Calculated properties

We ran r²SCAN on dinickel germanide (P63/mmc, #194) (at 3 GPa) and found that its change in volume is -1.469 %.
When TaNb6N7 (R-3, #148) (at 9 GPa) is calculated with r²SCAN, the change in volume is -2.693 %.
We ran GGA-PBEsol on ilmenite-type MgGeO3 (R-3) (at 1.5 GPa) and found that its change in volume is -0.832 %.
We ran rev-vdW-DF2 on SnMoS4 (P3m1, #156) (at 8 GPa) and found that its change in volume is -12.43 %.
We ran GGA-PBEsol on TiWAl (P-6m2, #187) (at 5 GPa) and found that its change in volume is -2.731 %.
We ran r²SCAN on GaAlP2 (P3m1, #156) (at 4 GPa) and found that its change in volume is -4.034 %.
When Cu2PBr (P-6m2) (at 6 GPa) is calculated with PBE+D3(BJ), the change in volume is -9.898 %.
When Ga2TeSe (P-6m2, #187) (at 2 GPa) is calculated with PBE+D3(BJ), the change in volume is -5.585 %.
We ran r²SCAN on Hf4WSi5 (R-3m, #166) (at 6 GPa) and found that its change in volume is -4.026 %.
We ran GGA-PBEsol on RuCo2Ni2Si10 (R3m, #160) (at 1.5 GPa) and found that its change in volume is -0.809 %.
We ran GGA-PBE on In2AlN3 (P-3m1, #164) (at 4 GPa) and found that its change in volume is -2.049 %.
We ran GGA-PBEsol on hcp zinc (at 2 GPa) and found that its change in volume is -2.113 %.